First-principles data

θ-Al2O3 (C2/m) | PBEsol | D_calc 3.59 g/cm³ | decomposition energy (negative if stable) 38 meV atom⁻¹ [expt.: density 3600 kg/m³ (θ, approximate value)]